OFR2 run on B1 ZrN finished: mean density of states in a window of roughly ±0.2 eV centred on E_F = 0.331 states/eV per atom, Fermi-surface average of v_F = 10.21 10⁵ m/s
AM05 run on tetragonal TiRh2Sn in I4/mmm finished: mean density of states in a window of roughly ±0.2 eV centred on E_F = 0.590 states/eV per atom, Fermi-surface average of v_F = 2.466 10⁵ m/s
rVV10 run on monoclinic Zr2TiTe6 in C2/m finished: mean density of states in a window of roughly ±0.2 eV centred on E_F = 0.370 states/eV per atom, Hill shear modulus = 18.65 GPa, Hill-averaged Young's modulus = 46.55 GPa, VRH Poisson's ratio = 0.248
HSE06 hybrid DFT run on orthorhombic Ti2MnVPt4 in Cmmm finished: mean density of states in a window of roughly ±0.2 eV centred on E_F = 0.362 states/eV per atom, spin polarisation in the vicinity of the Fermi level = -3.61 %, maximum spin magnetic moment on a single atom = 4.315 μB
HSE12s run on La4SnGe3 in Cm, -3% biaxial strain in the (010) plane, other dimensions held finished: mean density of states in a window of roughly ±0.2 eV centred on E_F = 0.699 states/eV per atom, strain-induced change in total energy = 29.03 meV atom⁻¹, average in-plane stress (tensile positive) = -5.812 GPa
DFT (PBEsol) run on LuZr2N3 in I4/mmm finished: mean density of states in a window of roughly ±0.2 eV centred on E_F = 0.260 states/eV per atom, Hill shear modulus = 167.4 GPa, Hill-averaged Young's modulus = 408.2 GPa, elastic constant C11 = 450.8 GPa, elastic constant C12 = 177.5 GPa, elastic constant C13 = 102.3 GPa
DFT-LDA run on rhombohedral ZrTe2 in R-3m, under biaxial strain of -0.5% in the (0001) plane finished: mean density of states in a window of roughly ±0.2 eV centred on E_F = 0.314 states/eV per atom, Fermi-surface average of v_F = 4.727 10⁵ m/s, strain-induced change in total energy = 0.287 meV atom⁻¹, average in-plane stress (tensile positive) = -0.416 GPa
DFT-LDA run on rhombohedral Zr2V3Cr in R-3m finished: mean density of states in a window of roughly ±0.2 eV centred on E_F = 1.413 states/eV per atom
DFT (PBEsol) run on orthorhombic Mo3Cr in Immm, (001)-plane biaxial strain: +2%, cell clamped out of plane finished: mean density of states in a window of roughly ±0.2 eV centred on E_F = 0.715 states/eV per atom, Fermi-surface average of v_F = 5.729 10⁵ m/s, strain-induced change in total energy = 21.42 meV atom⁻¹, average in-plane stress (tensile positive) = 11.31 GPa
DFT (PBEsol) run on trigonal GaSiSb in P-3m1 finished: mean density of states in a window of roughly ±0.2 eV centred on E_F = 0.082 states/eV per atom, Hill shear modulus = 35.02 GPa, Hill-averaged Young's modulus = 87.99 GPa, elastic constant C11 = 105.7 GPa, elastic constant C12 = 38.65 GPa, elastic constant C13 = 30.25 GPa
DFT (PBEsol) run on rhombohedral RuCo2Ni2 in R-3m, under biaxial strain of -0.8% in the (0001) plane finished: mean density of states in a window of roughly ±0.2 eV centred on E_F = 1.202 states/eV per atom, spin polarisation in the vicinity of the Fermi level = -35.96 %, maximum spin magnetic moment on a single atom = 1.679 μB, strain-induced change in total energy = 2.391 meV atom⁻¹, average in-plane stress (tensile positive) = -4.539 GPa
r2SCAN meta-GGA run on K3ZnF6 in P-1, +1.5% biaxial strain in the (001) plane (remark: doubtful: a missing or small moment may come from starting with too little spin, or none) finished: mean density of states in a window of roughly ±0.2 eV centred on E_F = 1.008 states/eV per atom
r2SCAN+D3(BJ)-ATM run on orthorhombic Hg2Al in Cmmm finished: mean density of states in a window of roughly ±0.2 eV centred on E_F = 0.374 states/eV per atom
r2SCAN meta-GGA run on tetragonal MgZr2Rh in P4mm, under uniaxial strain of +1.5% in the [110] direction finished: mean density of states in a window of roughly ±0.2 eV centred on E_F = 0.464 states/eV per atom, Fermi-surface average of v_F = 4.222 10⁵ m/s, strain-induced change in total energy = 1.665 meV atom⁻¹, σ (uniaxial, tension positive) = 1.872 GPa
HSE06 hybrid DFT run on tetragonal Ba2PtCuN in P4/mmm finished: mean density of states in a window of roughly ±0.2 eV centred on E_F = 0.273 states/eV per atom
HSE06 hybrid DFT run on hexagonal Fe3PbGe2 in P-6m2 finished: mean density of states in a window of roughly ±0.2 eV centred on E_F = 0.309 states/eV per atom, spin polarisation in the vicinity of the Fermi level = 8.65 %, maximum spin magnetic moment on a single atom = 3.029 μB